Computed values

Task: estimate the DFT-r2SCAN result for TaW2N3 (space group P4/mmm).
Answer: mean density of states in a window of roughly ±0.2 eV centred on EF 0.209 states/eV per atom, Hill shear modulus 215.8 GPa, isotropic Young's modulus in the Voigt–Reuss–Hill (VRH) scheme 536.5 GPa, elastic tensor component C11 753.4 GPa, elastic tensor component C12 123.6 GPa and elastic tensor component C13 156.3 GPa

Task: estimate the LDA (VWN) result for Fe2Al3 (space group P-3m1, #164) (fixed Fe2Ga3 cell).
Answer: magnetic moment per atom 0.66 Bohr magnetons per atom

Task: estimate the DFT-PBEsol result for BaPbNb2N2O4 (space group I4mm, #107).
Answer: cell volume per atom 14.0 Å^3/atom

Task: estimate the SevenNet-0 (machine-learned potential) result for WTiMo2C4 (space group Pmm2, #25).
Answer: Hill shear modulus 133.5 GPa, isotropic Young's modulus in the Voigt–Reuss–Hill (VRH) scheme 351.4 GPa, ν_VRH 0.316, longitudinal wave speed cL in a polycrystal 7.317 km/s, polycrystalline shear wave velocity 3.793 km/s and Debye temperature ΘD from the average sound velocity 576.3 K